a single Co adatom on Cr-substituted Mo(110) (Cr in 1/4 of the top layer) was studied in transition-state theory on r2SCAN+rVV10 with PBEsol's prefactor (remark: not checked against measurements; functionals disagree on its spin; the added element's arrangement is assumed), where its single-path hopping rate in the most favorable direction at 25 °C equals 410000 s⁻¹, its single-path hopping rate in the most favorable direction at 100 °C equals 9.2e+06 s⁻¹, its single-path hopping rate in the most favorable direction at 250 °C equals 3.2e+08 s⁻¹ and its single-path hopping rate in the most favorable direction at 400 °C equals 2.3e+09 s⁻¹.
a single Ti adatom on unpassivated W-terminated WC(0001) was studied in transition-state theory on RPBE with r2SCAN+rVV10's prefactor (remark: the same calculation in r2SCAN+rVV10 missed its lab check on barriers), where its single-path hopping rate in the most favorable direction at 25 °C equals 1.3e+10 s⁻¹ and its single-path hopping rate in the most favorable direction at 100 °C equals 3.6e+10 s⁻¹.
Within transition-state theory on r2SCAN+rVV10, Mn/Cu(100) (single adatom, 1.5% biaxial compression) (remark: not checked against measurements) is found to have a single-path hopping rate in the most favorable direction at 25 °C of 570000 s⁻¹, a single-path hopping rate in the most favorable direction at 100 °C of 1.3e+07 s⁻¹, a single-path hopping rate in the most favorable direction at 250 °C of 4.6e+08 s⁻¹ and a single-path hopping rate in the most favorable direction at 400 °C of 3.3e+09 s⁻¹.
Within transition-state theory on r2SCAN+rVV10, a single Co adatom on Si-substituted Al(111) (Si in 1/4 of the top layer) (remark: not checked against measurements; the adatom is metastable, as it's lower once it enters or rearranges the surface; it's partly embedded in the top layer; the added element's arrangement is assumed; the prefactor is assumed, and may be tenfold off) is found to have a single-path hopping rate in the most favorable direction at 25 °C of 1.3e-05 s⁻¹, a single-path hopping rate in the most favorable direction at 100 °C of 0.060 s⁻¹, a single-path hopping rate in the most favorable direction at 250 °C of 930 s⁻¹ and a single-path hopping rate in the most favorable direction at 400 °C of 210000 s⁻¹.
a single Cu atom adsorbed on a pseudomorphic Ag bilayer on Pt(111) was studied in transition-state theory on PBEsol (remark: not checked against measurements; the added element's arrangement is assumed; only a scale, as the barrier is under 3 kT), where its single-path hopping rate in the most favorable direction at 25 °C equals 1.7e+11 s⁻¹, its single-path hopping rate in the most favorable direction at 100 °C equals 2.7e+11 s⁻¹, its single-path hopping rate in the most favorable direction at 250 °C equals 4.8e+11 s⁻¹ and its single-path hopping rate in the most favorable direction at 400 °C equals 6.6e+11 s⁻¹.
a single W atom adsorbed on the Ag(111) surface at a biaxial tensile strain of 3% was studied in transition-state theory on RPBE with r2SCAN+rVV10's prefactor (remark: not checked against measurements; only a scale, as the barrier is under 3 kT), where its single-path hopping rate in the most favorable direction at 25 °C equals 5.5e+11 s⁻¹, its single-path hopping rate in the most favorable direction at 100 °C equals 6.3e+11 s⁻¹, its single-path hopping rate in the most favorable direction at 250 °C equals 7.4e+11 s⁻¹ and its single-path hopping rate in the most favorable direction at 400 °C equals 8.1e+11 s⁻¹.
a lone Hf ad-atom on Nb(110) was studied in transition-state theory on PBEsol with r2SCAN+rVV10's prefactor (remark: the same calculation in r2SCAN+rVV10 missed its lab check on barriers), where its single-path hopping rate in the most favorable direction at 25 °C equals 4.5e+07 s⁻¹, its single-path hopping rate in the most favorable direction at 100 °C equals 3.5e+08 s⁻¹, its single-path hopping rate in the most favorable direction at 250 °C equals 3.6e+09 s⁻¹ and its single-path hopping rate in the most favorable direction at 400 °C equals 1.3e+10 s⁻¹.
Within transition-state theory on RPBE with r2SCAN+rVV10's prefactor, a lone Mg ad-atom on Au(100) (remark: the same calculation in r2SCAN+rVV10 missed its lab check on barriers) is found to have a single-path hopping rate in the most favorable direction at 25 °C of 110 s⁻¹, a single-path hopping rate in the most favorable direction at 100 °C of 16000 s⁻¹, a single-path hopping rate in the most favorable direction at 250 °C of 4.5e+06 s⁻¹ and a single-path hopping rate in the most favorable direction at 400 °C of 1e+08 s⁻¹.
Within transition-state theory on PBEsol with r2SCAN+rVV10's prefactor, a single Ga adatom on Si(111), with one Cl on each top Si atom (remark: the same calculation in r2SCAN+rVV10 missed its lab check on barriers; only a scale, as the barrier is under 3 kT) is found to have a single-path hopping rate in the most favorable direction at 400 °C of 9.4e+10 s⁻¹.
Within transition-state theory on r2SCAN+rVV10, Ti/Ir(111) (single adatom, 3% biaxial compression) (remark: not checked against measurements) is found to have a single-path hopping rate in the most favorable direction at 25 °C of 4.3e+06 s⁻¹, a single-path hopping rate in the most favorable direction at 100 °C of 6.6e+07 s⁻¹, a single-path hopping rate in the most favorable direction at 250 °C of 1.5e+09 s⁻¹ and a single-path hopping rate in the most favorable direction at 400 °C of 8.4e+09 s⁻¹.
one lead atom adsorbed on a 1T-phase HfS2 monolayer was studied in transition-state theory on PBEsol with r2SCAN+rVV10's prefactor (remark: the same calculation in r2SCAN+rVV10 missed its lab check on barriers), where its single-path hopping rate in the most favorable direction at 25 °C equals 400000 s⁻¹, its single-path hopping rate in the most favorable direction at 100 °C equals 9.5e+06 s⁻¹, its single-path hopping rate in the most favorable direction at 250 °C equals 3.5e+08 s⁻¹ and its single-path hopping rate in the most favorable direction at 400 °C equals 2.6e+09 s⁻¹.
a single Mg adatom on bare TiC(100) was studied in transition-state theory on rev-vdW-DF2 with r2SCAN+rVV10's prefactor (remark: the same calculation in r2SCAN+rVV10 missed its lab check on barriers), where its single-path hopping rate in the most favorable direction at 25 °C equals 3.3e+08 s⁻¹, its single-path hopping rate in the most favorable direction at 100 °C equals 1.8e+09 s⁻¹, its single-path hopping rate in the most favorable direction at 250 °C equals 1.3e+10 s⁻¹ and its single-path hopping rate in the most favorable direction at 400 °C equals 3.9e+10 s⁻¹.
a single Pt adatom on Rh(111) under 1.5% of biaxial tension was studied in transition-state theory on RPBE with PBEsol's prefactor (remark: not checked against measurements; only a scale, as the barrier is under 3 kT), where its single-path hopping rate in the most favorable direction at 400 °C equals 8.4e+10 s⁻¹.
a single Ta adatom on monolayer h-BN under 3% of biaxial tension was studied in transition-state theory on rev-vdW-DF2 (remark: the same calculation in r2SCAN+rVV10 missed its lab check on barriers; the prefactor is assumed, and may be tenfold off), where its single-path hopping rate in the most favorable direction at 25 °C equals 5.2e+09 s⁻¹, its single-path hopping rate in the most favorable direction at 100 °C equals 2.7e+10 s⁻¹, its single-path hopping rate in the most favorable direction at 250 °C equals 1.9e+11 s⁻¹ and its single-path hopping rate in the most favorable direction at 400 °C equals 6.1e+11 s⁻¹.
a lone Bi ad-atom on W(110) was studied in transition-state theory on PBEsol with r2SCAN+rVV10's prefactor (remark: the same calculation in r2SCAN+rVV10 missed its lab check on barriers), where its single-path hopping rate in the most favorable direction at 25 °C equals 610 s⁻¹, its single-path hopping rate in the most favorable direction at 100 °C equals 47000 s⁻¹, its single-path hopping rate in the most favorable direction at 250 °C equals 6.6e+06 s⁻¹ and its single-path hopping rate in the most favorable direction at 400 °C equals 1e+08 s⁻¹.
Within transition-state theory on RPBE with PBEsol's prefactor, a lone Ga ad-atom on Ti(0001) (remark: the same calculation in r2SCAN+rVV10 missed its lab check on barriers; only a scale, as the barrier is under 3 kT) is found to have a single-path hopping rate in the most favorable direction at 250 °C of 2.3e+11 s⁻¹ and a single-path hopping rate in the most favorable direction at 400 °C of 4.1e+11 s⁻¹.
Within transition-state theory on HSE06//r2SCAN+rVV10 with r2SCAN+rVV10's prefactor, a single H atom adsorbed on clean MgO(100) (remark: the same calculation in r2SCAN+rVV10 missed its lab check on barriers) is found to have a single-path hopping rate in the most favorable direction at 25 °C of 4.5e+09 s⁻¹, a single-path hopping rate in the most favorable direction at 100 °C of 3.3e+10 s⁻¹, a single-path hopping rate in the most favorable direction at 250 °C of 3.6e+11 s⁻¹ and a single-path hopping rate in the most favorable direction at 400 °C of 1.5e+12 s⁻¹.
a single Fe adatom on bare CoSi2(111), ending in a Si-Co-Si trilayer was studied in transition-state theory on r2SCAN+rVV10 (remark: this method missed its lab check on barriers), where its single-path hopping rate in the most favorable direction at 25 °C equals 2.8e-17 s⁻¹, its single-path hopping rate in the most favorable direction at 100 °C equals 2.4e-11 s⁻¹, its single-path hopping rate in the most favorable direction at 250 °C equals 0.00014 s⁻¹ and its single-path hopping rate in the most favorable direction at 400 °C equals 0.78 s⁻¹.